Calculated properties

* Sc4InGaN2 (P-6m2): r²SCAN modulus of rigidity (G) 78.6 GPa, Young's modulus (Y) 191 GPa, Poisson's ratio 0.22, density 4.96 g/cm^3, bulk modulus (K) 113 GPa, elastic anisotropy index Aᵁ 0.01
* CaZn (Cmcm): r²SCAN modulus of rigidity (G) 14.7 GPa, Young's modulus (Y) 38.6 GPa, Poisson's ratio 0.31, density 3.35 g/cm^3, bulk modulus (K) 34.2 GPa, elastic anisotropy index Aᵁ 1.5 [measured: density = 3.23 g/cm³ (CrB type, X-ray density, X-ray diffraction)]